According to HSE06, an O-vacancy defect close to the Al2O3-on-GaAs(001) interface (GaAs termination: As) (2.2 Å into the amorphous Al2O3 from interface 1, the upper As-terminated (001) face of GaAs against Al2O3, at a site bonded to 4 Al, Fermi level at the VBM of GaAs, against O2 molecules) (remark: one site in one model; a nearby site is lower; a lower state of another sort isn't counted; includes a wider rearrangement of the stack; not converged with the cell's size; a lower structure may be missing; not checked against measurements) has a formation energy for a defect charge of +2 of 5.51 eV.